Simulation summary

Q: What does PET-OMat-S (machine-learned potential) give for trigonal BGaNP (P3m1, no. 156) ((10-10)-plane biaxial strain: -1.5%)?
A: The volume is 11.8 A^3/atom.